| crystal | symmetry | theory | result |
|---|---|---|---|
| TaNCl2 | Imm2 | r2SCAN+rVV10 | lowest optic-mode frequency ω_opt,min 65 1/cm; top of the phonon spectrum at Γ with the LO–TO correction applied 930 1/cm |
| hexagonal ZrCl3 | P-62m | r2SCAN+D4 | lowest optic-mode frequency ω_opt,min 64 1/cm; top of the phonon spectrum at Γ with the LO–TO correction applied 352 1/cm; total hyperbolic bandwidth 60 1/cm; frequency of the softest polar mode 103 1/cm |
| tetragonal InZn2NaTe4 | I-42m | r2SCAN+rVV10 | lowest optic-mode frequency ω_opt,min 38 1/cm; top of the phonon spectrum at Γ with the LO–TO correction applied 220 1/cm |
| tetragonal ThOSe | P4/nmm | r2SCAN+rVV10 | lowest optic-mode frequency ω_opt,min 91 1/cm; top of the phonon spectrum at Γ with the LO–TO correction applied 565 1/cm; total hyperbolic bandwidth 286 1/cm |
| rhombohedral MnReGdH7 | R3m | DFT-r2SCAN | lowest optic-mode frequency ω_opt,min -262 1/cm; ω_max(Γ) without LO-TO splitting 1850 1/cm |
| tetragonal Li3BN2 | P4_2/mnm | r2SCAN+rVV10 | lowest optic-mode frequency ω_opt,min 103 1/cm; top of the phonon spectrum at Γ with the LO–TO correction applied 1799 1/cm; total hyperbolic bandwidth 334 1/cm |
| monoclinic WNbNa2O5N | Pc | r2SCAN+rVV10 | lowest optic-mode frequency ω_opt,min 72 1/cm; top of the phonon spectrum at Γ with the LO–TO correction applied 1102 1/cm; total hyperbolic bandwidth 609 1/cm; frequency of the softest polar mode 72 1/cm |
| cubic PtRa4Se3 | Pm-3m | r2SCAN+rVV10 | lowest optic-mode frequency ω_opt,min 35 1/cm; top of the phonon spectrum at Γ with the LO–TO correction applied 149 1/cm |